Computed values

1. non-crystalline Ga-Zn oxide of metal composition Ga:Zn = 1:5, Zn atom (bonded to 3 O and 1 H; to 4 O without the defect; 1.85 Å from the defect) at an O vacancy holding one H (charge +1; as H on metal; the missing O was bonded to 4 Zn; nearest metals Zn at 1.8 Å, Zn at 1.9 Å, Zn at 2.6 Å, Zn at 2.7 Å and Zn at 3.1 Å): LAK on r2SCAN geometries (remark: such values missed their lab check; a learned potential made the glass) ⁶⁷Zn quadrupolar coupling constant C_Q -21.2 MHz